Computed values

monoclinic silyl rubidium [P2_1/m] by PBEsol+D3(BJ) => CBM effective mass 0.72 mₑ